NbTiSr2O6 (I4/m), +3% uniaxial strain along [110], other dimensions held by PBEsol+DMFT -> largest local d moment surviving at long times in the paramagnet 0.163 Bohr magnetons, largest equal-time local magnetic moment of any d shell 1.432 Bohr magnetons, quasiparticle mass renormalization 1.253
CdBe2S2Se (Imm2), -1.6% uniaxial strain along [100] by WC -> calculated E_g 1.46 eV
In2Tl2BrCl5 (P1) by DFT-PBEsol -> atomic volume 31.7 A^3/atom
TlIrZrMg (F-43m), on the lattice of MgZrIrAl by DFT-HSE06 -> calculated E_g 1.27 eV
Al2HF5 (C2) by PET-OMAD-S (machine-learned potential) -> compression modulus 42 GPa
Ga2InY3La3Ge3 (C2), +3% biaxial strain in the (001) plane, other dimensions held by HISS -> calculated E_g 0.00 eV
Ta2SrS5O (Cm), +2% uniaxial strain along [001] by DFT-r2SCAN (remark: without LO-TO splitting) -> highest-frequency Γ mode without LO–TO splitting 554 1/cm
AlCuMg (Imma), at 15 GPa by DFT-HSE06 -> density of states within about 0.2 eV of the Fermi energy 0.179 states/eV per atom
PtNiCo2Zr8 (P422) by DFT-HSE06 -> compression modulus 118 GPa
RbNaMg2Sb2 (P4mm) by DFT-PBEsol (remark: doubtful) -> directionally averaged hole effective mass (harmonic mean) 0.489 m₀
Ni5Sb (Cmmm) by PET-OMat-S (machine-learned potential) -> atomic volume 12.1 A^3/atom
PbAgP (R3m) by DFT-r2SCAN -> directionally averaged hole effective mass (harmonic mean) 0.267 m₀